Calculations on K2AsTe2 (Pnma, no. 62) with r2SCAN+rVV10 shifted to the HSE06 gap yield a refractive index along the a axis at 589 nm of 2.44, an index of refraction along b at a wavelength of 589 nm of 3.14 and a c-axis refractive index at 589 nm of 2.58.
With r2SCAN+rVV10 shifted to the HSE06 gap, we obtain for Tl2UOF5 (I4mm) an ordinary index no at 589 nm (E ⊥ c) of 1.76 and a c-axis refractive index at 589 nm of 1.83.
With r2SCAN+rVV10 shifted to the HSE06 gap, we obtain for IrSeBr (P3m1, no. 156) an ordinary index no at 589 nm (E ⊥ c) of 3.67 and a c-axis refractive index at 589 nm of 3.13.
Calculations on KHgF4 (I4/mcm) with r2SCAN shifted to the HSE06 gap yield an ordinary index no at 589 nm (E ⊥ c) of 1.71 and a c-axis refractive index at 589 nm of 1.84.
With r2SCAN+rVV10 shifted to the HSE06 gap, we obtain for Ag2SnTe3 (Cmc2_1, no. 36) a refractive index along the a axis at 589 nm of 3.13, an index of refraction along b at a wavelength of 589 nm of 3.10 and a c-axis refractive index at 589 nm of 3.10.
With r2SCAN+rVV10 shifted to the HSE06 gap, we obtain for K2ScCrSe4 (P2/m, no. 10) a n (λ = 589 nm, E nearly ⊥ ab) of 2.63, an index of refraction along b at a wavelength of 589 nm of 3.17 and a refractive index at 589 nm for light polarized at 3° to a of 3.20.
With r2SCAN+U shifted to the HSE06 gap, we obtain for SrLaMnTaO6 (Pc, no. 7) a refractive index (589 nm, 16° from c) of 2.09, an index of refraction along b at a wavelength of 589 nm of 2.10 and a refractive index at 589 nm for light polarized at 19° to a of 2.11.
Calculations on Li3Tl3MnCl8 (R-3m, no. 166) with r2SCAN+U+rVV10 shifted to the HSE06 gap yield an ordinary index no at 589 nm (E ⊥ c) of 1.96 and a c-axis refractive index at 589 nm of 2.05.
Calculations on C2H8Br3CuNO (P-1) with r2SCAN+rVV10 shifted to the HSE06 gap yield a RI at 589 nm (vibration direction 31° from b) of 1.70, a refractive index at 589 nm for light polarized at 54° to a of 2.08 and a refractive index (589 nm, 35° from c) of 2.27.
Calculations on NaBeScTe3 (Cmcm, no. 63) with r2SCAN+rVV10 shifted to the HSE06 gap yield a refractive index along the a axis at 589 nm of 3.61, an index of refraction along b at a wavelength of 589 nm of 3.05 and a c-axis refractive index at 589 nm of 3.41.
Calculations on CsPb2BiBr8 (P2/m) with r2SCAN+rVV10 shifted to the HSE06 gap yield a refractive index (589 nm, 37° from c) of 2.20, an index of refraction along b at a wavelength of 589 nm of 2.24 and a refractive index at 589 nm for light polarized at 37° to a of 2.35.
Calculations on Ca2MgWO6 (I4/m, no. 87) with r2SCAN shifted to the HSE06 gap yield an ordinary index no at 589 nm (E ⊥ c) of 2.11 and a c-axis refractive index at 589 nm of 2.12.
With r2SCAN shifted to the HSE06 gap, we obtain for Na4SeO5 (P-1) a refractive index (589 nm, 27° from c) of 1.68, a RI at 589 nm (vibration direction 14° from b) of 1.68 and a refractive index at 589 nm for light polarized at 37° to a of 1.74.
With r2SCAN shifted to the HSE06 gap, we obtain for BaYF6 (P-1) a refractive index (589 nm, 17° from c) of 1.51, a refractive index at 589 nm for light polarized at 51° to a of 1.52 and a RI at 589 nm (vibration direction 16° from b) of 2.15.
Calculations on NaIn(IO3)4 (P2_1/c, no. 14) with r2SCAN+rVV10 shifted to the HSE06 gap yield an index of refraction along b at a wavelength of 589 nm of 1.99, a n (λ = 589 nm, E nearly ⊥ ab) of 2.04 and a refractive index at 589 nm for light polarized at 6° to a of 2.19.
Calculations on C12H18 (P-1, no. 2) with r2SCAN+rVV10 shifted to the HSE06 gap yield a refractive index at 589 nm for light polarized at 47° to a of 1.58, a n (λ = 589 nm, E nearly ⊥ ab) of 1.86 and a RI at 589 nm (vibration direction 36° from b) of 1.87.
With r2SCAN+rVV10 shifted to the HSE06 gap, we obtain for K2Tl2Se2S (C2/m) a refractive index at 589 nm for light polarized at 50° to a of 0.31, a refractive index (589 nm, 21° from c) of 2.51 and an index of refraction along b at a wavelength of 589 nm of 3.24.
Calculations on C10H12O8 (P-1) with r2SCAN+rVV10 shifted to the HSE06 gap yield a refractive index at 589 nm for light polarized at 38° to a of 1.56, a refractive index (589 nm, 21° from c) of 1.63 and a RI at 589 nm (vibration direction 42° from b) of 1.71.
Calculations on YBi2TaO7 (Imma) with r2SCAN shifted to the HSE06 gap+SOC yield a refractive index along the a axis at 589 nm of 2.57, an index of refraction along b at a wavelength of 589 nm of 2.58 and a c-axis refractive index at 589 nm of 2.50.
Calculations on Li4Y3BiSe8 (R-3m, no. 166) with r2SCAN shifted to the HSE06 gap+SOC yield an ordinary index no at 589 nm (E ⊥ c) of 3.05 and a c-axis refractive index at 589 nm of 2.87.
Calculations on fergusonite LaNbO4 (C2/c, no. 15) with r2SCAN shifted to the HSE06 gap yield an index of refraction along b at a wavelength of 589 nm of 2.08, a refractive index (589 nm, nearly ⊥ bc plane) of 2.12 and a refractive index (589 nm, 9° from c) of 2.17. In the lab, it shows a refractive index of 2.077 (fergusonite, single crystal, least principal value).
Calculations on KTlMn2Cl6 (C2/c) with r2SCAN+U+rVV10 shifted to the HSE06 gap yield a refractive index (589 nm, 32° from c) of 1.76, an index of refraction along b at a wavelength of 589 nm of 1.77 and a refractive index at 589 nm for light polarized at 46° to a of 1.79.
Calculations on weberite Na2NiFeF7 with r2SCAN+U shifted to the HSE06 gap yield a refractive index along the a axis at 589 nm of 1.50, an index of refraction along b at a wavelength of 589 nm of 1.50 and a c-axis refractive index at 589 nm of 1.48.
Calculations on RbMoF4 (P2_1/c, no. 14) with r2SCAN+U shifted to the HSE06 gap yield a n (λ = 589 nm, E nearly ⊥ ab) of 1.57, an index of refraction along b at a wavelength of 589 nm of 1.58 and a refractive index at 589 nm for light polarized at 3° to a of 1.60.
With r2SCAN shifted to the HSE06 gap, we obtain for CsCaYF6 (Imma) a refractive index along the a axis at 589 nm of 1.41, an index of refraction along b at a wavelength of 589 nm of 1.40 and a c-axis refractive index at 589 nm of 1.40.
Calculations on LiTlZrCl6 (P-31c) with r2SCAN+rVV10 shifted to the HSE06 gap yield an ordinary index no at 589 nm (E ⊥ c) of 1.92 and a c-axis refractive index at 589 nm of 1.96.
With r2SCAN shifted to the HSE06 gap, we obtain for alpha-Ca3Al2N4 a c-axis refractive index at 589 nm of 2.27, a refractive index at 589 nm normal to the bc plane of 2.28 and an index of refraction along b at a wavelength of 589 nm of 2.32.
With r2SCAN+U shifted to the HSE06 gap, we obtain for NbVO4 (C2/c, no. 15) an index of refraction along b at a wavelength of 589 nm of 2.51, a refractive index (589 nm, 7° from c) of 2.69 and a refractive index (589 nm, nearly ⊥ bc plane) of 2.82.
With r2SCAN+rVV10 shifted to the HSE06 gap, we obtain for C14H14N2Na2O5 (Pc) a refractive index (589 nm, 6° from c) of 1.66, an index of refraction along b at a wavelength of 589 nm of 1.88 and a refractive index (589 nm, nearly ⊥ bc plane) of 1.97.
With r2SCAN+rVV10 shifted to the HSE06 gap, we obtain for Pb2CdO2F2 (C2/m, no. 12) a refractive index (589 nm, 11° from c) of 2.06, an index of refraction along b at a wavelength of 589 nm of 2.15 and a refractive index at 589 nm for light polarized at 17° to a of 2.18.
Calculations on CaUBr6 (C2/c, no. 15) with r2SCAN+rVV10 shifted to the HSE06 gap yield a refractive index along c* at a wavelength of 589 nm of 1.81, a refractive index along the a axis at 589 nm of 1.84 and an index of refraction along b at a wavelength of 589 nm of 1.84.
Calculations on C12H19NO7 (P21) with r2SCAN+rVV10 shifted to the HSE06 gap yield a refractive index at 589 nm for light polarized at 33° to a of 1.57, an index of refraction along b at a wavelength of 589 nm of 1.58 and a refractive index (589 nm, 51° from c) of 1.65.